Calculations on Mo_In in bixbyite In2O3 (#206) (energetically preferred configuration in each charge state) with HSE06 (remark: not checked against measurements) yield a change in formation energy at a hydrostatic volume change of -1.5% (charge +3, Fermi level at the valence band top) of 20 meV, a change in formation energy at a hydrostatic volume change of +1.5% (charge +3, Fermi level at the valence band top) of -28 meV, a change in formation energy at -2% biaxial strain in the (001) plane in the most favourable orientation (charge +3, Fermi level at the valence band top) of 98 meV, a change in formation energy at +2% biaxial strain in the (001) plane in the most favourable orientation (charge +3, Fermi level at the valence band top) of -4 meV, a change in formation energy at -1% strain under uniaxial stress along [110] in the most favourable orientation (charge +3, Fermi level at the valence band top) of 10 meV and a change in formation energy at +1% strain under uniaxial stress along [110] in the most favourable orientation (charge +3, Fermi level at the valence band top) of -19 meV.
With HSE06, we obtain for the C_N–P_Si complex in beta-Si3N4 (energetically preferred configuration in each charge state) (remark: not checked against measurements) a change in formation energy at a hydrostatic volume change of -1.5% (charge 0) of -1 meV, a change in formation energy at a hydrostatic volume change of +1.5% (charge 0) of 0 meV, a change in formation energy at -2% biaxial strain in the (001) plane (charge 0) of -29 meV, a change in formation energy at +2% biaxial strain in the (001) plane (charge 0) of 23 meV, a change in formation energy at -1% strain under uniaxial stress along [100] in the most favourable orientation (charge 0) of -47 meV and a change in formation energy at +1% strain under uniaxial stress along [100] in the most favourable orientation (charge 0) of -21 meV.
Calculations on Pd_Co in hcp Co (#194) with RPBE (remark: this method missed its lab check) yield a change in formation energy at a hydrostatic volume change of -1.5% of 102 meV, a change in formation energy at a hydrostatic volume change of +1.5% of -97 meV, a change in formation energy at -2% biaxial strain in the (001) plane of 223 meV, a change in formation energy at +2% biaxial strain in the (001) plane of -198 meV, a change in formation energy at -1% strain under uniaxial stress along [100] of 31 meV and a change in formation energy at +1% strain under uniaxial stress along [100] of -28 meV.
Calculations on the Al_Ti–N_O complex in anatase TiO2 (#141) (energetically preferred configuration in each charge state) with HSE06 (remark: the supercell may bias an open shell's anisotropy; not checked against measurements) yield a change in formation energy at a hydrostatic volume change of -1.5% (charge +1, Fermi level at the valence band top) of 166 meV, a change in formation energy at -2% biaxial strain in the (001) plane (charge +1, Fermi level at the valence band top) of -72 meV and a change in formation energy at -1% strain under uniaxial stress along [100] in the most favourable orientation (charge +1, Fermi level at the valence band top) of -74 meV.
Calculations on Pt_Zr in monoclinic ZrO2 (#14) (energetically preferred configuration in each charge state) with HSE06 (remark: not checked against measurements) yield a change in formation energy at a hydrostatic volume change of -1.5% (charge -2, Fermi level at the valence band top) of 95 meV, a change in formation energy at a hydrostatic volume change of +1.5% (charge -2, Fermi level at the valence band top) of -89 meV, a change in formation energy at -2% biaxial strain in the (001) plane (charge -2, Fermi level at the valence band top) of 561 meV, a change in formation energy at +2% biaxial strain in the (001) plane (charge -2, Fermi level at the valence band top) of -386 meV, a change in formation energy at -1% strain under uniaxial stress along [100] (charge -2, Fermi level at the valence band top) of 68 meV and a change in formation energy at +1% strain under uniaxial stress along [100] (charge -2, Fermi level at the valence band top) of -79 meV.
Calculations on Pb_Hf in monoclinic HfO2 (#14) (energetically preferred configuration in each charge state) with HSE06 (remark: not checked against measurements) yield a change in formation energy at a hydrostatic volume change of -1.5% (charge 0) of 78 meV, a change in formation energy at a hydrostatic volume change of +1.5% (charge 0) of -86 meV, a change in formation energy at -2% biaxial strain in the (001) plane (charge 0) of 102 meV, a change in formation energy at +2% biaxial strain in the (001) plane (charge 0) of -126 meV, a change in formation energy at -1% strain under uniaxial stress along [100] (charge 0) of 18 meV and a change in formation energy at +1% strain under uniaxial stress along [100] (charge 0) of -22 meV.
Calculations on Al_Hf in ordered Hf0.5Zr0.5O2 (#7) (atomically ordered alloy, global-minimum geometry for each charge state q) with HSE06 (remark: not checked against measurements) yield a change in formation energy at a hydrostatic volume change of -1.5% (charge -1, Fermi level at the valence band top) of -53 meV, a change in formation energy at a hydrostatic volume change of +1.5% (charge -1, Fermi level at the valence band top) of 38 meV, a change in formation energy at +2% biaxial strain in the (001) plane (charge -1, Fermi level at the valence band top) of 2 meV, a change in formation energy at -1% strain under uniaxial stress along [100] (charge -1, Fermi level at the valence band top) of -8 meV and a change in formation energy at +1% strain under uniaxial stress along [100] (charge -1, Fermi level at the valence band top) of -10 meV.
With HSE06, we obtain for Ti_Al in aluminum nitride (AlN) (energetically preferred configuration in each charge state) (remark: not checked against measurements) a change in formation energy at a hydrostatic volume change of -1.5% (charge -1, Fermi level at the valence band top) of 145 meV, a change in formation energy at a hydrostatic volume change of +1.5% (charge -1, Fermi level at the valence band top) of -146 meV, a change in formation energy at -2% biaxial strain in the (001) plane (charge -1, Fermi level at the valence band top) of 604 meV, a change in formation energy at +2% biaxial strain in the (001) plane (charge -1, Fermi level at the valence band top) of -629 meV, a change in formation energy at -1% strain under uniaxial stress along [100] in the most favourable orientation (charge -1, Fermi level at the valence band top) of 112 meV and a change in formation energy at +1% strain under uniaxial stress along [100] in the most favourable orientation (charge -1, Fermi level at the valence band top) of -116 meV.
Calculations on Al on La's site next to a vacancy of La in hexagonal La2O3 (P-3m1) (in its lowest form at each charge) with HSE06 (remark: not checked against measurements) yield a change in formation energy at a hydrostatic volume change of -1.5% (charge -3, Fermi level at the valence band top) of -36 meV, a change in formation energy at a hydrostatic volume change of +1.5% (charge -3, Fermi level at the valence band top) of -7 meV, a change in formation energy at -2% biaxial strain in the (001) plane (charge -3, Fermi level at the valence band top) of -589 meV, a change in formation energy at +2% biaxial strain in the (001) plane (charge -3, Fermi level at the valence band top) of -66 meV, a change in formation energy at -1% strain under uniaxial stress along [100] in the most favourable orientation (charge -3, Fermi level at the valence band top) of -141 meV and a change in formation energy at +1% strain under uniaxial stress along [100] in the most favourable orientation (charge -3, Fermi level at the valence band top) of -51 meV.
With HSE06, we obtain for the F_O–F_i complex in indium gallium zinc oxide (InGaZnO4) (#10) (cation-ordered structure, lowest-energy configuration for each charge state) (remark: the supercell may bias an open shell's anisotropy; not checked against measurements) a change in formation energy at a hydrostatic volume change of -1.5% (charge +1, Fermi level at the valence band top) of 209 meV, a change in formation energy at a hydrostatic volume change of +1.5% (charge +1, Fermi level at the valence band top) of -211 meV, a change in formation energy at -2% biaxial strain in the (001) plane (charge +1, Fermi level at the valence band top) of 332 meV, a change in formation energy at +2% biaxial strain in the (001) plane (charge +1, Fermi level at the valence band top) of -290 meV, a change in formation energy at -1% strain under uniaxial stress along [100] (charge +1, Fermi level at the valence band top) of 42 meV and a change in formation energy at +1% strain under uniaxial stress along [100] (charge +1, Fermi level at the valence band top) of -39 meV.
Calculations on Zn_Cu in copper oxide (Cu2O) (#224) (energetically preferred configuration in each charge state) with HSE06 (remark: a charge isn't stable at this strain; not checked against measurements) yield a change in formation energy at a hydrostatic volume change of -1.5% (charge -1, Fermi level at the valence band top) of 44 meV, a change in formation energy at a hydrostatic volume change of +1.5% (charge -1, Fermi level at the valence band top) of -57 meV, a change in formation energy at -2% biaxial strain in the (001) plane in the most favourable orientation (charge -1, Fermi level at the valence band top) of -76 meV, a change in formation energy at +2% biaxial strain in the (001) plane in the most favourable orientation (charge -1, Fermi level at the valence band top) of -170 meV, a change in formation energy at -1% strain under uniaxial stress along [110] in the most favourable orientation (charge -1, Fermi level at the valence band top) of -28 meV and a change in formation energy at +1% strain under uniaxial stress along [110] in the most favourable orientation (charge -1, Fermi level at the valence band top) of -38 meV.
With HSE06, we obtain for Cu_Ge in Ge (energetically preferred configuration in each charge state) (remark: the spin is unsure) a change in formation energy at a hydrostatic volume change of -1.5% (charge 0) of -19 meV, a change in formation energy at a hydrostatic volume change of +1.5% (charge 0) of 15 meV, a change in formation energy at -1% strain under uniaxial stress along [110] in the most favourable orientation (charge 0) of -11 meV and a change in formation energy at +1% strain under uniaxial stress along [110] in the most favourable orientation (charge 0) of 3 meV.
With HSE06, we obtain for interstitial F next to interstitial H in CaF2 (Fm-3m) (in its lowest form at each charge) (remark: not checked against measurements) a change in formation energy at a hydrostatic volume change of -1.5% (charge 0) of 82 meV, a change in formation energy at a hydrostatic volume change of +1.5% (charge 0) of -79 meV, a change in formation energy at -2% biaxial strain in the (001) plane in the most favourable orientation (charge 0) of 154 meV, a change in formation energy at +2% biaxial strain in the (001) plane in the most favourable orientation (charge 0) of -162 meV, a change in formation energy at -1% strain under uniaxial stress along [110] in the most favourable orientation (charge 0) of 6 meV and a change in formation energy at +1% strain under uniaxial stress along [110] in the most favourable orientation (charge 0) of -35 meV.
Calculations on Zn_Ge in rutile GeO2 (energetically preferred configuration in each charge state) with HSE06 (remark: the supercell may bias an open shell's anisotropy; not checked against measurements) yield a change in formation energy at a hydrostatic volume change of -1.5% (charge 0) of 199 meV, a change in formation energy at a hydrostatic volume change of +1.5% (charge 0) of -197 meV, a change in formation energy at -2% biaxial strain in the (001) plane (charge 0) of 349 meV, a change in formation energy at +2% biaxial strain in the (001) plane (charge 0) of -309 meV, a change in formation energy at -1% strain under uniaxial stress along [100] (charge 0) of 42 meV and a change in formation energy at +1% strain under uniaxial stress along [100] (charge 0) of -49 meV.
Calculations on the O_C–V_C complex in 4H-SiC (#186) (energetically preferred configuration in each charge state) with HSE06 (remark: not checked against measurements) yield a change in formation energy at a hydrostatic volume change of -1.5% (charge +1, Fermi level at the valence band top) of -58 meV, a change in formation energy at a hydrostatic volume change of +1.5% (charge +1, Fermi level at the valence band top) of 47 meV, a change in formation energy at -2% biaxial strain in the (001) plane (charge +1, Fermi level at the valence band top) of -608 meV, a change in formation energy at +2% biaxial strain in the (001) plane (charge +1, Fermi level at the valence band top) of 616 meV, a change in formation energy at -1% strain under uniaxial stress along [100] in the most favourable orientation (charge +1, Fermi level at the valence band top) of -130 meV and a change in formation energy at +1% strain under uniaxial stress along [100] in the most favourable orientation (charge +1, Fermi level at the valence band top) of 26 meV.
With HSE06, we obtain for the F_O–V_Al complex in theta-Al2O3 (energetically preferred configuration in each charge state) (remark: the supercell may bias an open shell's anisotropy; not checked against measurements) a change in formation energy at a hydrostatic volume change of -1.5% (charge 0) of -30 meV, a change in formation energy at a hydrostatic volume change of +1.5% (charge 0) of 16 meV, a change in formation energy at -2% biaxial strain in the (001) plane (charge 0) of -228 meV, a change in formation energy at +2% biaxial strain in the (001) plane (charge 0) of 196 meV, a change in formation energy at -1% strain under uniaxial stress along [100] (charge 0) of 33 meV and a change in formation energy at +1% strain under uniaxial stress along [100] (charge 0) of -28 meV.
Calculations on the Ge_Ga–V_N complex in gallium nitride (GaN) (energetically preferred configuration in each charge state) with HSE06 (remark: not checked against measurements) yield a change in formation energy at a hydrostatic volume change of -1.5% (charge +1, Fermi level at the valence band top) of -19 meV, a change in formation energy at a hydrostatic volume change of +1.5% (charge +1, Fermi level at the valence band top) of 5 meV, a change in formation energy at -2% biaxial strain in the (001) plane (charge +1, Fermi level at the valence band top) of -267 meV, a change in formation energy at +2% biaxial strain in the (001) plane (charge +1, Fermi level at the valence band top) of 268 meV, a change in formation energy at -1% strain under uniaxial stress along [100] in the most favourable orientation (charge +1, Fermi level at the valence band top) of -2 meV and a change in formation energy at +1% strain under uniaxial stress along [100] in the most favourable orientation (charge +1, Fermi level at the valence band top) of 65 meV.
With HSE06, we obtain for Co_Ga in gallium arsenide (GaAs) (energetically preferred configuration in each charge state) a change in formation energy at a hydrostatic volume change of -1.5% (charge -1, Fermi level at the valence band top) of -15 meV, a change in formation energy at a hydrostatic volume change of +1.5% (charge -1, Fermi level at the valence band top) of 13 meV, a change in formation energy at -2% biaxial strain in the (001) plane (charge -1, Fermi level at the valence band top) of -113 meV, a change in formation energy at +2% biaxial strain in the (001) plane (charge -1, Fermi level at the valence band top) of -125 meV, a change in formation energy at -1% strain under uniaxial stress along [110] (charge -1, Fermi level at the valence band top) of -66 meV and a change in formation energy at +1% strain under uniaxial stress along [110] (charge -1, Fermi level at the valence band top) of -30 meV.
With PBEsol, we obtain for Sc_Cu in θ-CuAl2 (remark: not checked against measurements) a change in formation energy at a hydrostatic volume change of -1.5% of 177 meV, a change in formation energy at a hydrostatic volume change of +1.5% of -172 meV, a change in formation energy at -2% biaxial strain in the (001) plane of 86 meV, a change in formation energy at +2% biaxial strain in the (001) plane of -87 meV, a change in formation energy at -1% strain under uniaxial stress along [100] of 9 meV and a change in formation energy at +1% strain under uniaxial stress along [100] of -11 meV.
Calculations on the Ga_Si–In_Si complex in Si (energetically preferred configuration in each charge state) with HSE06 yield a change in formation energy at a hydrostatic volume change of -1.5% (charge -1, Fermi level at the valence band top) of 138 meV, a change in formation energy at a hydrostatic volume change of +1.5% (charge -1, Fermi level at the valence band top) of -137 meV, a change in formation energy at -2% biaxial strain in the (001) plane in the most favourable orientation (charge -1, Fermi level at the valence band top) of 105 meV, a change in formation energy at +2% biaxial strain in the (001) plane in the most favourable orientation (charge -1, Fermi level at the valence band top) of -422 meV, a change in formation energy at -1% strain under uniaxial stress along [110] in the most favourable orientation (charge -1, Fermi level at the valence band top) of -54 meV and a change in formation energy at +1% strain under uniaxial stress along [110] in the most favourable orientation (charge -1, Fermi level at the valence band top) of -121 meV.
With HSE06, we obtain for Ge on C's site next to interstitial H in C (Fd-3m) (in its lowest form at each charge) a change in formation energy at a hydrostatic volume change of -1.5% (charge +1, Fermi level at the valence band top) of 656 meV, a change in formation energy at a hydrostatic volume change of +1.5% (charge +1, Fermi level at the valence band top) of -645 meV, a change in formation energy at -2% biaxial strain in the (001) plane in the most favourable orientation (charge +1, Fermi level at the valence band top) of 1679 meV, a change in formation energy at +2% biaxial strain in the (001) plane in the most favourable orientation (charge +1, Fermi level at the valence band top) of -1262 meV, a change in formation energy at -1% strain under uniaxial stress along [110] in the most favourable orientation (charge +1, Fermi level at the valence band top) of 362 meV and a change in formation energy at +1% strain under uniaxial stress along [110] in the most favourable orientation (charge +1, Fermi level at the valence band top) of -385 meV.
With HSE06, we obtain for the As_Si–F_O complex in quartz (SiO2) (#154) (energetically preferred configuration in each charge state) (remark: the pair may not be bound; not checked against measurements) a change in formation energy at a hydrostatic volume change of -1.5% (charge +2, Fermi level at the valence band top) of -52 meV, a change in formation energy at a hydrostatic volume change of +1.5% (charge +2, Fermi level at the valence band top) of 66 meV, a change in formation energy at -2% biaxial strain in the (001) plane (charge +2, Fermi level at the valence band top) of -150 meV, a change in formation energy at +2% biaxial strain in the (001) plane (charge +2, Fermi level at the valence band top) of 202 meV, a change in formation energy at -1% strain under uniaxial stress along [100] in the most favourable orientation (charge +2, Fermi level at the valence band top) of -82 meV and a change in formation energy at +1% strain under uniaxial stress along [100] in the most favourable orientation (charge +2, Fermi level at the valence band top) of 17 meV.
With HSE06, we obtain for the O_P–H_i complex in gallium phosphide (GaP) (energetically preferred configuration in each charge state) (remark: not checked against measurements) a change in formation energy at a hydrostatic volume change of -1.5% (charge 0) of -65 meV, a change in formation energy at a hydrostatic volume change of +1.5% (charge 0) of 60 meV, a change in formation energy at -1% strain under uniaxial stress along [110] in the most favourable orientation (charge 0) of -92 meV and a change in formation energy at +1% strain under uniaxial stress along [110] in the most favourable orientation (charge 0) of -51 meV.
Calculations on the Si_In–V_Ga complex in CuAu-I ordered In0.5Ga0.5As (atomically ordered alloy, global-minimum geometry for each charge state q) with HSE06 (remark: it may have changed its form; not checked against measurements) yield a change in formation energy at a hydrostatic volume change of -1.5% (charge 0) of -162 meV and a change in formation energy at -2% biaxial strain in the (001) plane (charge 0) of -197 meV.
With HSE06, we obtain for Ge_Y in cubic Y2O3 (energetically preferred configuration in each charge state) (remark: not checked against measurements) a change in formation energy at a hydrostatic volume change of -1.5% (charge +1, Fermi level at the valence band top) of -145 meV, a change in formation energy at a hydrostatic volume change of +1.5% (charge +1, Fermi level at the valence band top) of 129 meV, a change in formation energy at -2% biaxial strain in the (001) plane in the most favourable orientation (charge +1, Fermi level at the valence band top) of -229 meV, a change in formation energy at +2% biaxial strain in the (001) plane in the most favourable orientation (charge +1, Fermi level at the valence band top) of 138 meV, a change in formation energy at -1% strain under uniaxial stress along [110] in the most favourable orientation (charge +1, Fermi level at the valence band top) of -52 meV and a change in formation energy at +1% strain under uniaxial stress along [110] in the most favourable orientation (charge +1, Fermi level at the valence band top) of -1 meV.
With HSE06, we obtain for the V_Be–H_i complex in wurtzite BeO (#186) (energetically preferred configuration in each charge state) (remark: not checked against measurements) a change in formation energy at a hydrostatic volume change of -1.5% (charge -1, Fermi level at the valence band top) of 60 meV, a change in formation energy at a hydrostatic volume change of +1.5% (charge -1, Fermi level at the valence band top) of -66 meV, a change in formation energy at -2% biaxial strain in the (001) plane (charge -1, Fermi level at the valence band top) of 69 meV, a change in formation energy at +2% biaxial strain in the (001) plane (charge -1, Fermi level at the valence band top) of -245 meV, a change in formation energy at -1% strain under uniaxial stress along [100] in the most favourable orientation (charge -1, Fermi level at the valence band top) of 14 meV and a change in formation energy at +1% strain under uniaxial stress along [100] in the most favourable orientation (charge -1, Fermi level at the valence band top) of -60 meV.
With PBEsol, we obtain for Ru_Ta in alpha-Ta (remark: this method missed its lab check) a change in formation energy at a hydrostatic volume change of -1.5% of -101 meV, a change in formation energy at a hydrostatic volume change of +1.5% of 99 meV, a change in formation energy at -2% biaxial strain in the (110) plane of -135 meV, a change in formation energy at +2% biaxial strain in the (110) plane of 117 meV, a change in formation energy at -1% strain under uniaxial stress along [100] of -17 meV and a change in formation energy at +1% strain under uniaxial stress along [100] of 18 meV.
With HSE06, we obtain for interstitial C in β-Ga2O3 (C2/m) (in its lowest form at each charge) (remark: not checked against measurements) a change in formation energy at a hydrostatic volume change of -1.5% (charge +4, Fermi level at the valence band top) of 253 meV, a change in formation energy at a hydrostatic volume change of +1.5% (charge +4, Fermi level at the valence band top) of -261 meV, a change in formation energy at -2% biaxial strain in the (001) plane (charge +4, Fermi level at the valence band top) of 253 meV, a change in formation energy at +2% biaxial strain in the (001) plane (charge +4, Fermi level at the valence band top) of 116 meV, a change in formation energy at -1% strain under uniaxial stress along [100] (charge +4, Fermi level at the valence band top) of -67 meV and a change in formation energy at +1% strain under uniaxial stress along [100] (charge +4, Fermi level at the valence band top) of 71 meV.
Calculations on Pd_Mg in magnesium oxide (MgO) (energetically preferred configuration in each charge state) with HSE06 (remark: the supercell may bias an open shell's anisotropy; not checked against measurements) yield a change in formation energy at a hydrostatic volume change of -1.5% (charge 0) of 88 meV, a change in formation energy at a hydrostatic volume change of +1.5% (charge 0) of -83 meV, a change in formation energy at -2% biaxial strain in the (001) plane in the most favourable orientation (charge 0) of 181 meV, a change in formation energy at +2% biaxial strain in the (001) plane in the most favourable orientation (charge 0) of -132 meV, a change in formation energy at -1% strain under uniaxial stress along [110] in the most favourable orientation (charge 0) of 37 meV and a change in formation energy at +1% strain under uniaxial stress along [110] in the most favourable orientation (charge 0) of -37 meV.
With HSE06, we obtain for O_i in zinc oxide (ZnO) (energetically preferred configuration in each charge state) (remark: not checked against measurements) a change in formation energy at a hydrostatic volume change of -1.5% (charge 0) of 154 meV, a change in formation energy at a hydrostatic volume change of +1.5% (charge 0) of -149 meV, a change in formation energy at -2% biaxial strain in the (001) plane (charge 0) of 245 meV, a change in formation energy at +2% biaxial strain in the (001) plane (charge 0) of -253 meV, a change in formation energy at -1% strain under uniaxial stress along [100] in the most favourable orientation (charge 0) of 13 meV and a change in formation energy at +1% strain under uniaxial stress along [100] in the most favourable orientation (charge 0) of -47 meV.
With PBEsol, we obtain for Ir_Zr in cubic ZrN (remark: a doubtful electronic state; not checked against measurements) a change in formation energy at a hydrostatic volume change of -1.5% of -79 meV, a change in formation energy at a hydrostatic volume change of +1.5% of 73 meV, a change in formation energy at -1% strain under uniaxial stress along [100] of -43 meV and a change in formation energy at +1% strain under uniaxial stress along [100] of 24 meV.
With HSE06, we obtain for the Ga_Sn–V_O complex in cassiterite (SnO2) (energetically preferred configuration in each charge state) (remark: the supercell may bias an open shell's anisotropy; not checked against measurements) a change in formation energy at a hydrostatic volume change of -1.5% (charge +2, Fermi level at the valence band top) of -42 meV, a change in formation energy at a hydrostatic volume change of +1.5% (charge +2, Fermi level at the valence band top) of 23 meV, a change in formation energy at -2% biaxial strain in the (001) plane (charge +2, Fermi level at the valence band top) of -152 meV, a change in formation energy at +2% biaxial strain in the (001) plane (charge +2, Fermi level at the valence band top) of 19 meV, a change in formation energy at -1% strain under uniaxial stress along [100] in the most favourable orientation (charge +2, Fermi level at the valence band top) of -20 meV and a change in formation energy at +1% strain under uniaxial stress along [100] in the most favourable orientation (charge +2, Fermi level at the valence band top) of -1 meV.